Simulation summary

## Pd₂Si (#189), B at a vacancy trap on the Pd sublattice, lowest-energy Pd site, B coordinated by 2 Si and 4 Pd
DFT (r2SCAN) results
remark: rough, from a coarse k-mesh
relaxation volume: 3.0 Å³

## Rh (Fm-3m), Ti migration by the vacancy mechanism, on Rh's site, paired with a vacancy of Rh
DFT (r2SCAN) results
relaxation volume (at the transition state): -0.8 Å³
shortest Ti-Rh distance (at the transition state): 2.60 Å

## tetragonal rutile SnO₂, defect pair of an In dopant on a Sn site and a N dopant on an O site (In_Sn–N_O), minimum-energy configuration at every charge state
hybrid DFT (HSE06) results
remark: the pair may not be bound; not checked against measurements
relaxation volume (charge -1, Fermi level at the valence band top): 7.9 Å³
relaxation volume (charge -1, Fermi level at the conduction band bottom): -1.0 Å³

## HfSiO₄ (#141), Mo at an interstitial site (Moᵢ), in the lowest-lying minimum on its diffusion path
DFT (PBEsol) results
remark: not checked against measurements
relaxation volume (charge +2, Fermi level at the valence band top): 11.7 Å³
relaxation volume (charge +2, Fermi level at the conduction band bottom): 19.0 Å³